DFT results

Pt2Cu3Al5 [P4/mmm], +2.4% uniaxial strain along [110] by EAM (force field) (remark: doubtful: it relaxed to a cell whose proportions differ from the given one's by over 8%) → E(ε) − E(0) 2.776 meV/atom, σ (uniaxial, tension positive) 2.628 GPa
TaNb2MoS8 [Pmm2], +0.5% uniaxial strain along [100] by rev-vdW-DF2 → volume 19 Å³/atom
Ag5Pd3 [Amm2] by r2SCAN → density of states within about 0.2 eV of the Fermi energy 0.368 states/eV per atom
YNi2TaO6 [R3] by PBEsol+U → largest atomic spin magnetic moment 1.766 μB
KCuGaF6 [C2] by PBEsol+U → largest atomic spin magnetic moment 0.853 μB
Bi4SSeTe4 [R3m], +2% uniaxial strain along [11-20], other dimensions held by rev-vdW-DF2 → E(ε) − E(0) 2.835 meV/atom, σ (uniaxial, tension positive) 1.414 GPa
AlNbCN [P4/mmm] by PET-OMat-S (machine-learned potential) → heat of formation -0.5 eV per atom
ordered Mo0.25W0.75Te2 [Cc] by HSE12s → computed band gap Eg 0.0 eV
ZnCd3STe3 [P3m1] by r2SCAN → heat of formation -0.5 eV per atom
HfW2 [P63/mmc] by HSE06 → bulk elastic modulus 236 GPa
Ti3HfC4 [Cmmm], -3% biaxial strain in the (001) plane, other dimensions held by r2SCAN → mean nearest-neighbor separation 2.130 Å, shortest C–neighbor distance in the first coordination shell 2.098 Å, longest C bond length in the first coordination shell 2.214 Å
C2Cl4N3P [Cmcm] by HSE06+D3 → computed min. direct gap 4.971 eV
In2SnI4 [C2/m] by PET-OMat-S (machine-learned potential) → heat of formation -0.6 eV per atom
Pb2Hg2S3Te [Amm2] by PET-MAD-S 1.6 (machine-learned potential) → lowest Γ-point phonon frequency excluding acoustic modes (imaginary reported as negative) -34.65 cm⁻¹
HfZr3Ti3Mg [P3m1] by r2SCAN → volume 21 Å³/atom
Ag5PdAl9 [R3], +3.6% biaxial strain in the (10-10) plane by PBEsol → computed band gap Eg 0.0 eV